* amorphous ternary oxide containing indium and gallium in a mole ratio of 3 to 1, O atom (neighbours Ga at 1.91 Å (which has 5 O), Ga at 1.93 Å (5 O), In at 2.13 Å (5 O); 3.03 Å from the defect) at an O vacancy (charge 0; the missing O was bonded to 1 In and 2 Ga; nearest metals Ga at 2.0 Å, In at 2.0 Å, Ga at 2.7 Å, Ga at 3.2 Å and In at 3.5 Å): r2SCAN with a full core hole (remark: such values missed their lab check; a learned potential made the glass) O K-edge XANES onset shift (same atom, with defect minus without) 0.23 eV, ΔE_centroid (O K-edge XAS, relative to the same atom without the defect) 0.04 eV
* Ca3Al2Si2 in Immm, r2SCAN structure, axes a < b < c: LAK Sharvin conductance per unit area through the (111) plane 0.251 ×10¹⁵ S/m²
* bare Mo(110), reaction AlMe* → Al* + Me* (further dissociation; following AlMe3 → AlMe2* + Me* and then AlMe2* → AlMe* + Me*; the grafted Al is bonded to four Mo of the surface), 1.12 nm² cell: r2SCAN+rVV10 transition-state Bader charge of the reacting Mo atom -0.04 e, transition-state Bader charge of the reacting Al atom 0.82 e, transition-state Bader charge of the reacting C atom -0.66 e
* InP(110) surface carrying 10.9 adsorbed fluorine atoms per nm², with no adsorbates beforehand, reaction F(g) → F(surface), surface area of 1.47 nm² per cell: HSE06//r2SCAN+rVV10 (remark: r2SCAN+rVV10 missed its lab check on metals; a rebuilt layer, which a real surface needn't reach) mean ΔE_rxn from zero up to this coverage -4.14 eV
* adsorbed CH3NCH2 on Co(0001): optB88-vdW//rev-vdW-DF2 (remark: the same calculation in rev-vdW-DF2 missed its lab check) adsorption energy E_ads (negative = bound) -1.40 eV, formation energy (gas-phase references: CH4, NH3, H2) 1.65 eV
* gas-phase dissociative electron attachment e⁻ + GeMe2(OMe) → GeMe(OMe) + CH3⁻: PBE0-D3(BJ)//ωB97X-D3(BJ) (remark: not checked against measurements) Eth (thermochemical, 0 K) 1.67 eV
* pristine (100) surface of TiN, reaction [CH3O]* + Ru(EtCp)(dmpd) → dmpd* + [CH3O]Ru(EtCp) (Ru(EtCp)(dmpd) = (2,4-dimethylpentadienyl)(ethylcyclopentadienyl)ruthenium) at a full inhibitor layer of trimethoxy(propyl)silane (bound by Si(nPr)(OMe)3 → SiC5H13O2* + CH3O*; 1.7 per nm²), less one molecule per cell,, A = 1.78 nm² per cell: optB88-vdW//r2SCAN+rVV10 (remark: not checked against measurements; from a constrained structure, not a true saddle; its electronic state is in doubt) TS energy relative to separated reactants 1.10 eV, Ea from the adsorbed state 2.29 eV
* BCl3 adsorbed on Si(111), with one CH3 on each top Si atom, coverage 0.87 per nm², intact: r2SCAN+rVV10 closest nonbonded contact between adsorbate B and surface C 3.26 Å, maximum change in B–Cl bond length upon adsorption 0.002 Å
* gas-phase reaction InCp + H2O → In(OH) + CpH: ωB97M-V//PBE0-D3(BJ) (remark: not checked against measurements; the barrier from the reactants' complex may be much higher) apparent enthalpy barrier of the single step at 298 K, relative to infinitely separated reactants 69.0 kJ mol⁻¹, one-step free-energy barrier at T = 298 K and p = 1 bar, measured from the isolated reactants 107 kJ mol⁻¹, one-step free-energy barrier at T = 500 K and p = 1 bar, measured from the isolated reactants 134 kJ mol⁻¹, one-step free-energy barrier at T = 700 K and p = 1 bar, measured from the isolated reactants 161 kJ mol⁻¹
* planar defect with a translation vector near [0.57 -0.57 0.57] derived from the (1 2 1) anti-phase boundary of shift 1/2[1 -1 1] in ScAl with the CsCl structure: r2SCAN (remark: it slid to another displacement vector as it relaxed) interfacial excess volume per unit area 0.32 Å, shortest Al-Al contact 2.82 Å, minimum Al–Sc separation 2.83 Å, shortest Sc-Sc contact 3.13 Å
* Ru(Me-amd)2(CO)2 adsorbed on Al-terminated RuAl(100), Me-amd: N,N'-dimethylacetamidinate: detailed balance with unit sticking on optB88-vdW//rev-vdW-DF2 (remark: the same calculation in rev-vdW-DF2 missed its lab check on binding energies) desorption rate constant at 200 °C, log10(k/s⁻¹) -3.4, desorption rate constant at 300 °C, log10(k/s⁻¹) 1.1, desorption rate constant at 400 °C, log10(k/s⁻¹) 4.2
* initially clean, siloxane-capped alpha-quartz SiO2(0001) after adsorption of 4.9 × 10¹⁴ HCl molecules/cm², surface area of 1.44 nm² per cell: r2SCAN+rVV10 (remark: a rebuilt layer, which a real surface needn't reach) valence band edge of the top half of the slab, referenced to the vacuum level -8.12 eV, CBM of the slab's upper half vs. vacuum -1.58 eV
* the gas-phase reaction Rh(MeCp)(chd) + NH3 → Rh(NH2)(chd) + MeCpH, chd: 1,3-cyclohexadiene: CCSD(T)//PBE0-D3(BJ) (remark: not checked against measurements) heat of reaction at 298 K (ΔH, negative if exothermic) 209.3 kJ mol⁻¹
* reaction SiF3O(g) + e⁻ → SiF3⁻(g) + O(g): r2SCAN-D4//ωB97X-D3(BJ) (remark: not checked against measurements) Eth (thermochemical, 0 K) 2.77 eV
* a single Mo adatom on Cu(110) under 1.5% of biaxial tension: transition-state theory on r2SCAN+rVV10 (remark: not checked against measurements; the adatom is metastable, as it's lower once it enters or rearranges the surface; only a scale, as the barrier is under 3 kT) Γ_hop per path in the easiest direction at 400 °C 1.1e+11 s⁻¹
* non-crystalline In–Ga–Zn oxide with [In]:[Ga]:[Zn] = 1:1:2, O atom (bonded to 2 In and 2 Zn; 3.85 Å from the defect) at an O vacancy holding two H (charge 0; as two H on metals; the missing O was bonded to 1 In and 3 Zn; nearest metals Zn at 1.8 Å, In at 2.1 Å, Zn at 2.1 Å, Zn at 2.6 Å and Zn at 3.5 Å): r2SCAN (remark: not checked against measurements; a learned potential made the glass; with the core hole its sign may differ) O 1s binding energy shift in the initial-state approximation, relative to the O mean in the pristine film -0.20 eV, initial-state chemical shift of the O 1s XPS binding energy from the same atom's defect-free value -0.02 eV